Simulation summary

Compound; System; Theory; Remark; Result
extra O atom at an interstitial site near the amorphous Al2O3/amorphous SiO2 interface; 2.0 Å into the amorphous Al2O3 from interface 1, bonded to 1 Al + 1 O at charge +1, bonded to 3 Al at charge -2; HISS; "one site in one model; includes a wider rearrangement of the stack; not converged with the cell's size; its depth differs with its charge; the same calculation in HSE06 missed its lab check"; 0/-2 CTL referenced to the VBM of amorphous Al2O3 2.18 eV
O_i near the a-Al2O3/bixbyite In2O3(001) interface; 0.4 Å into the amorphous Al2O3 from interface 2, bonded to 2 Al + 1 In at charge +2, bonded to 4 Al at charge -2; HSE06; "one site in one model; the defect moves or rebonds away from this site; its depth differs with its charge; this method missed its lab check"; "0/-2 CTL referenced to the VBM of amorphous Al2O3 2.05 eV; depth of the (0/-2) defect level below the conduction band edge of amorphous Al2O3 3.39 eV"
O vacancy near the a-Al2O3/monolayer-MoS2 interface; 6.2 Å into the amorphous Al2O3 from interface 1, at a site bonded to 3 Al; HSE06+D3(BJ); "one site in one model; one charge is only metastable; a nearby site is lower; a lower state of another sort isn't counted; includes a wider rearrangement of the stack; not converged with the cell's size; a lower structure may be missing; this method missed its lab check"; "+2/0 CTL referenced to the VBM of amorphous Al2O3 3.74 eV; depth of the (+2/0) defect level below the conduction band edge of amorphous Al2O3 1.69 eV"
P vacancy near the interface between Al2O3 and In-terminated InP(001); 1.9 Å into the InP from interface 2, the lower cation-terminated (001) face of InP against Al2O3, at a site bonded to 4 In; HSE06; "one site in one model; one charge is only metastable; this method missed its lab check"; "-2/-3 CTL referenced to the VBM of amorphous Al2O3 3.06 eV; depth of the (-2/-3) defect level below the conduction band edge of amorphous Al2O3 2.38 eV"
As vacancy in the interfacial region between Al2O3 and the In-terminated InAs(001) substrate; 5.1 Å into the InAs from interface 1, the upper cation-terminated (001) face of InAs against Al2O3, at a site bonded to 4 In; HSE06; "one site in one model; one charge is only metastable; the defect moves or rebonds away from this site; this method missed its lab check"; "-2/-3 CTL referenced to the VBM of amorphous Al2O3 3.41 eV; depth of the (-2/-3) defect level below the conduction band edge of amorphous Al2O3 2.02 eV"